Calculated properties

## MnNbO3 (space group P-1, #2), T/K = 600
r2SCAN+U results
lattice thermal conductivity: 3.5 W/m·K
isotopically pure lattice thermal conductivity: 3.5 W/m·K
lattice thermal conductivity at a grain size of 100 nm: 2.8 W/m·K
phonon thermal diffusivity: 1.0 mm²/s
volumetric heat capacity at constant volume: 3.30 MJ/(m³ K)
heat-capacity-weighted phonon–phonon linewidth in per cent of frequency: 5.4